Calculated properties

With r2SCAN+rVV10, we obtain for the reaction Ta-N + NH3 → Ta-NH2 + H-N of one molecule with one Ta-N bond in amorphous Ta3N5 (at one 2.06 Å bond picked as typical, with the attacked Ta bonded to 5 N, and the leaving N to 4 Ta at angles of 100°, 112° and 134° to the bond, before the molecule comes) (remark: a learned potential made the glass) a q_Bader(attacked Ta) of 2.57 e and a Bader charge q(N) of the leaving atom of -1.61 e.